Computed values

Q: What does rev-vdW-DF2//r²SCAN+rVV10 give for atomic N adsorbed on α-quartz SiO2(10-10) with 7.6 vicinal silanols per nm² (coverage of 0.76 nm⁻²) (remark: the same calculation in r2SCAN+rVV10 missed its lab check; at best metastable, as a reacted form is lower in r2SCAN+rVV10; a bond of the surface opens)?
A: The adsorption energy (negative if bound) is -0.58 eV and the adsorption energy (against half a free N2 molecule) is 4.57 eV.

Task: estimate the hybrid DFT (HSE06) result for molybdenum incorporated on the indium sublattice (Mo_In) in ordered In₀.₂₅Al₀.₇₅As (P4̄3m, no. 215) (alloy with ordered site occupancies).
Answer: zero phonon line (electron capture at charge +1) 1.12 eV, relaxation energy (electron capture at charge +1) 0.20 eV, mean phonon energy (electron capture at charge +1) 29 meV, lower bound on the Huang Rhys factor (electron capture at charge +1) 7.1, classical barrier to nonradiative capture (electron capture at charge +1) 1.02 eV and emission peak if radiative (electron capture at charge +1) 0.91 eV

Q: What does ωB97M-V/SMD//B3LYP-D4 give for the transition state in the aqueous cleavage of the Si-Si bond of SiH(SiH3)2-SiH3 (a cluster model of silicon) by HF (6 further explicit waters, etchant at 1 mol/L, direct path with no adduct; at this point: Si-F forms, Si-Si breaks and H transfer)?
A: The Si-Si Wiberg bond order (bond to the leaving group) is 0.09, the intrinsic atomic orbital charge on the central Si is 0.66 e, the intrinsic atomic orbital charge on the leaving Si is -0.15 e and the Si-F Wiberg bond order (forming bond) is 0.55.

Task: estimate the BEEF-vdW on rev-vdW-DF2 geometries result for an ordered monolayer of C6H6O (R-OH → RO* + H*, R = phenyl, H* on a surface anion) on TiO₂(101) (anatase, clean surface) (grafting density 5.17 molecules/nm², 2 per simulation cell) (remark: this kind of calculation missed its lab check; such changes were mostly too negative).
Answer: change in work function on coating (the step in the vacuum level, with no band bending) -1.59 eV